Calculated properties

## pentatitanium trisilicide (Ti5Si3) (space group P6_3/mcm), Cd diffusion by exchange with a vacancy, on Ti's site, paired with a vacancy of Ti
r2SCAN results
transition-state cadmium magnetic moment: 0 μ_B
transition-state relaxation volume: 6.5 Å³
closest Cd-Si contact in the saddle-point configuration: 2.58 angstrom
closest Cd-Ti contact in the saddle-point configuration: 2.81 angstrom